Calculated properties

| compound | functional | remark | thermochemical threshold E$_{th}$(0 K) [eV] |
|---|---|---|---|
| reaction MoOCl$_2$(g) + e⁻ → MoOCl(g) + Cl⁻(g) | B2GP-PLYP-D3(BJ)//ωB97X-D3(BJ) | not checked against measurements | 0.93 |